Calculations on Au3Ni in P4/mmm with HSE06 (remark: doubtful: it includes the strain energy of another functional's geometry) yield an enthalpy of formation of 0.10 eV per atom. Calculations on Y2P2TeSe in P-1 with r²SCAN yield an enthalpy of formation of -1.42 eV per atom. With r²SCAN, we obtain for Co2Hf3Si4 in C2/m an enthalpy of formation of -0.73 eV per atom. With HSE06, we obtain for CuNi3Ti2 in P-3m1 (remark: doubtful: it includes the strain energy of another functional's geometry) an enthalpy of formation of -0.28 eV per atom. Calculations on Hg4KAs3 in P4/mmm with SevenNet-l3i5 (machine-learned potential) (remark: doubtful: it relaxed to a cell whose proportions differ from the given one's by over 8%) yield an enthalpy of formation of -0.03 eV per atom. With mBEEF, we obtain for PdTa in P4/mmm (remark: doubtful: it includes the strain energy of another functional's geometry) an enthalpy of formation of -0.34 eV per atom. Calculations on Sn2Ti2TaSe10 in C2/m with LDA (remark: doubtful: it includes the strain energy of another functional's geometry) yield an enthalpy of formation of -0.74 eV per atom. With rev-vdW-DF2, we obtain for NbTi7N8 in R-3m (remark: doubtful: it includes the strain energy of another functional's geometry) an enthalpy of formation of -1.83 eV per atom.